Simulation summary

r²SCAN run on interstitial O in amorphous InGaZnO4 (cooling rate of 3 × 10¹² K/s), charge 0, as a peroxide ion, with O bonded to Ga at 1.98 Å, In at 2.39 Å, In at 2.48 Å, and O bonded to Zn at 2.09 Å, Zn at 2.12 Å, Ga at 2.13 Å (remark: a learned potential made the glass) finished: d_O–O = 1.486 Å, harmonic frequency of the defect's highest localized mode with the host clamped = 866 cm^-1, mean Bader atomic charge Q_B of the specified O atoms = -0.72 e